Simulation summary

According to DFT-PBE, TaInSr2O6 (space group Fm-3m) has a volumetric mass density of 6.71 g cm⁻³, a ΔE vs. competing phases of 44 meV/atom and an E_coh of 5.87 eV per atom.